(110)-oriented rock-salt PbSe surface (Fm-3m) / r2SCAN+rVV10 / surface energy per unit area 0.48 J/m2
(001)-oriented tetragonal perovskite HfSrO3 surface / r2SCAN+rVV10 / surface energy per unit area 1.53 J/m2
(201)-oriented Y2BaTe4 surface (Pnma) / r2SCAN+rVV10 (remark: may be polar) / surface energy per unit area 0.71 J/m2
(11-21)-oriented Ni3Zr2Si surface (P63/mmc), nonmagnetic calculation / DFT (r2SCAN) / surface energy per unit area 2.20 J/m2
(210)-oriented half-Heusler SnIrTi surface / DFT (r2SCAN) / surface energy per unit area 1.54 J/m2
(01-18)-oriented Mn2Ba3O8 surface (R-3m) / DFT (r2SCAN) / surface energy per unit area 0.61 J/m2
(0001)-oriented Mo2Tl3LiO8 surface (P63mc) / DFT (r2SCAN) / surface energy per unit area 0.26 J/m2
Cs2AgBiCl6 double perovskite (Fm-3m), (100) surface / r2SCAN+rVV10 / surface energy per unit area 0.32 J/m2
Ba2PdCu (Pmmn), (001) surface / DFT (r2SCAN) / surface energy per unit area 0.24 J/m2
(010)-oriented Sc3BiTe2 surface (Cmcm) / r2SCAN+rVV10 / surface energy per unit area 0.88 J/m2
(10-12)-oriented Mn5Si3-type Y5Si3 surface / DFT (r2SCAN) / surface energy per unit area 1.17 J/m2
(111)-oriented Hf8Cr8Ag7NaS32 surface (Fmm2) / DFT (r2SCAN) (remark: perhaps lowered by a distortion) / surface energy per unit area 0.78 J/m2